CCSD(T)//ωB97X-D3(BJ) predicts that the gas-phase dissociative electron attachment e⁻ + SiMe2F(NHSiMe3) → SiMeF(NHSiMe3)⁻ + CH3 (remark: not checked against measurements) has a 0 K thermochemical limit for the reaction of 2.69 eV.
PBE0-D3(BJ)//ωB97X-D3(BJ) predicts that the gas-phase dissociative ionization e⁻ + AsMe2(NHtBu) → AsMe(NHtBu)⁺ + CH3 + 2 e⁻ (remark: not checked against measurements) has a 0 K thermochemical limit for the reaction of 8.86 eV.
r2SCAN-D4//ωB97X-D3(BJ) gives the gas-phase dissociative ionization e⁻ + WCl5(thf) → WCl5⁺ + THF + 2 e⁻ (thf: tetrahydrofuran) (remark: not checked against measurements) a 0 K thermochemical limit for the reaction of 9.38 eV.
B2GP-PLYP-D3(BJ)//ωB97X-D3(BJ) predicts that the gas-phase ion-pair formation e⁻ + Si(OMe)3(dmp) → Si(OMe)2(dmp)⁺ + OCH3⁻ + e⁻ (dmp: 3-dimethylaminopropyl) (remark: not checked against measurements) has a 0 K thermochemical limit for the reaction of 7.13 eV.
r2SCAN-D4//ωB97X-D3(BJ) gives the gas-phase ion-pair formation e⁻ + SiH2(NMe2)2 → SiH2(NMe2)⁻ + NMe2⁺ (rearranged) + e⁻ (remark: not checked against measurements) a 0 K thermochemical limit for the reaction of 8.61 eV.
r2SCAN-D4//ωB97X-D3(BJ) predicts that the gas-phase dissociative electron attachment e⁻ + Te(NH2)(OtBu) → Te(OtBu) + NH2⁻ (remark: not checked against measurements) has a 0 K thermochemical limit for the reaction of 1.71 eV.
r2SCAN-D4//ωB97X-D3(BJ) gives the gas-phase dissociative ionization TiCl3(hmds) + e⁻ → TiCl3 + hmds⁺ (rearranged) + 2 e⁻ (hmds: bis(trimethylsilyl)amido) (remark: not checked against measurements) a 0 K thermochemical limit for the reaction of 9.56 eV.
r2SCAN-D4//ωB97X-D3(BJ) predicts that the gas-phase ion-pair formation e⁻ + Ru(NMe2)3 → Ru(NMe2)2⁻ + NMe2⁺ (rearranged) + e⁻ (remark: not checked against measurements; a ground state's spin is unsure) has a 0 K thermochemical limit for the reaction of 8.15 eV.
CCSD(T)//ωB97X-D3(BJ) gives the gas-phase dissociative electron attachment e⁻ + LaCl2(NEt2) → LaCl2⁻ + NEt2 (remark: not checked against measurements) a 0 K thermochemical limit for the reaction of 2.39 eV.
PBE0-D3(BJ)//ωB97X-D3(BJ) gives the gas-phase dissociative electron attachment e⁻ + BMe2Ph → BMe2 + Ph⁻ (remark: not checked against measurements) a 0 K thermochemical limit for the reaction of 3.90 eV.
CCSD(T)//ωB97X-D3(BJ) gives the gas-phase dissociative ionization e⁻ + Al(NMe2) → Al + NMe2⁺ (rearranged) + 2 e⁻ (remark: not checked against measurements) a 0 K thermochemical limit for the reaction of 9.54 eV.
CCSD(T)//ωB97X-D3(BJ) gives the gas-phase dissociative ionization e⁻ + Ti(iPr)Cl3 → Ti(iPr)Cl2 + Cl⁺ + 2 e⁻ (remark: not checked against measurements; some of this molecule's thresholds have a large triples correction) a 0 K thermochemical limit for the reaction of 17.33 eV.
PBE0-D3(BJ)//ωB97X-D3(BJ) gives the gas-phase dissociative ionization e⁻ + GaCp3 → GaCp2 + Cp⁺ + 2 e⁻ (remark: not checked against measurements) a 0 K thermochemical limit for the reaction of 10.73 eV.
r2SCAN-D4//ωB97X-D3(BJ) gives dissociative electron ionisation of an isolated PH2(NiPr2) molecule into PH2⁺, neutral NiPr2 and 2 outgoing electrons (remark: not checked against measurements) a 0 K thermochemical limit for the reaction of 12.55 eV.
CCSD(T)//ωB97X-D3(BJ) gives the loss of Cl⁻ from Sn(GeH3)Cl3 on gas-phase electron attachment to leave neutral Sn(GeH3)Cl2 (remark: not checked against measurements) a 0 K thermochemical limit for the reaction of 0.18 eV.
r2SCAN-D4//ωB97X-D3(BJ) predicts that the gas-phase dissociative ionization e⁻ + Ni(Me-amd)2 → Ni(Me-amd) + Me-amd⁺ (rearranged) + 2 e⁻ (Me-amd: N,N'-dimethylacetamidinato) (remark: not checked against measurements) has a 0 K thermochemical limit for the reaction of 12.11 eV.
ωB97M-V//ωB97X-D3(BJ) gives the gas-phase dissociative ionization e⁻ + YH(NMe2)2 → Y(NMe2)2⁺ + H + 2 e⁻ (remark: not checked against measurements) a 0 K thermochemical limit for the reaction of 8.28 eV.
CCSD(T)//ωB97X-D3(BJ) gives the gas-phase dissociative electron attachment e⁻ + Rh(NH2)(chd) → Rh(chd)⁻ + NH2 (chd: 1,3-cyclohexadiene) (remark: not checked against measurements; some of this molecule's thresholds have a large triples correction) a 0 K thermochemical limit for the reaction of 3.18 eV.
CCSD(T)//ωB97X-D3(BJ) predicts that the gas-phase dissociative electron attachment e⁻ + AuCl(PF3) → AuCl + PF3⁻ (remark: not checked against measurements) has a 0 K thermochemical limit for the reaction of 2.81 eV.
ωB97M-V//ωB97X-D3(BJ) gives the gas-phase dissociative ionization e⁻ + ScCl3(PMe3) → ScCl2(PMe3)⁺ + Cl + 2 e⁻ (remark: not checked against measurements) a 0 K thermochemical limit for the reaction of 11.18 eV.
r2SCAN-D4//ωB97X-D3(BJ) gives the gas-phase dissociative electron attachment e⁻ + YH(NMe2)2 → Y(NMe2)2 + H⁻ (remark: not checked against measurements) a 0 K thermochemical limit for the reaction of 2.27 eV.
PBE0-D3(BJ)//ωB97X-D3(BJ) gives the loss of Cl⁻ from TaCl4(NiPr2) on gas-phase electron attachment to leave neutral TaCl3(NiPr2) (remark: not checked against measurements) a 0 K thermochemical limit for the reaction of 0.14 eV.
PBE0-D3(BJ)//ωB97X-D3(BJ) gives the gas-phase dissociative electron attachment e⁻ + Se(NH2)(NHtBu) → Se(NHtBu) + NH2⁻ (remark: not checked against measurements) a 0 K thermochemical limit for the reaction of 1.62 eV.
ωB97M-V//ωB97X-D3(BJ) gives the gas-phase dissociative ionization e⁻ + Co(CO)2(NO)(thf) → Co(CO)(NO)(thf) + CO⁺ + 2 e⁻ (thf: tetrahydrofuran) (remark: not checked against measurements; spin-contaminated) a 0 K thermochemical limit for the reaction of 15.16 eV.
ωB97M-V//ωB97X-D3(BJ) gives the gas-phase dissociative ionization e⁻ + SeMePh → SeMe + Ph⁺ + 2 e⁻ (remark: not checked against measurements) a 0 K thermochemical limit for the reaction of 11.19 eV.
B2GP-PLYP-D3(BJ)//ωB97X-D3(BJ) gives the gas-phase dissociative ionization e⁻ + InCl2(hmds) → InCl(hmds)⁺ + Cl + 2 e⁻ (hmds: bis(trimethylsilyl)amido) (remark: not checked against measurements) a 0 K thermochemical limit for the reaction of 10.45 eV.
r2SCAN-D4//ωB97X-D3(BJ) predicts that the gas-phase ion-pair formation e⁻ + GaH2(hmds) → GaH2⁺ + hmds⁻ + e⁻ (hmds: bis(trimethylsilyl)amido) (remark: not checked against measurements) has a 0 K thermochemical limit for the reaction of 8.58 eV.
r2SCAN-D4//ωB97X-D3(BJ) predicts that the gas-phase dissociative electron attachment e⁻ + BCl2(iPr-amd) → BCl2 + iPr-amd⁻ (iPr-amd: N,N'-diisopropylacetamidinato) (remark: not checked against measurements) has a 0 K thermochemical limit for the reaction of 3.20 eV.
PBE0-D3(BJ)//ωB97X-D3(BJ) predicts that the gas-phase ion-pair formation e⁻ + LaCl3(py) → LaCl3⁻ + pyridine⁺ + e⁻ (py: pyridine) (remark: not checked against measurements) has a 0 K thermochemical limit for the reaction of 8.86 eV.
PBE0-D3(BJ)//ωB97X-D3(BJ) predicts that the gas-phase ion-pair formation e⁻ + SbCl2(OtBu) → SbCl2⁻ + OtBu⁺ (rearranged) + e⁻ (remark: not checked against measurements; a ground state's spin is unsure) has a 0 K thermochemical limit for the reaction of 7.09 eV.
r2SCAN-D4//ωB97X-D3(BJ) predicts that the gas-phase ion-pair formation e⁻ + ZrCl3(dmae) → ZrCl3⁻ + dmae⁺ (rearranged) + e⁻ (dmae: 2-dimethylaminoethoxo) (remark: not checked against measurements; a ground state's spin is unsure) has a 0 K thermochemical limit for the reaction of 8.99 eV.
r2SCAN-D4//ωB97X-D3(BJ) predicts that the gas-phase dissociative ionization e⁻ + Co(CO)2(NO)(PMe3) → Co(CO)2(PMe3) + NO⁺ + 2 e⁻ (remark: not checked against measurements) has a 0 K thermochemical limit for the reaction of 12.52 eV.